compound; space group; functional; formation energy [eV/atom]
Ba2Au4GaGe3; P-4m2; DFT (r2SCAN); -0.6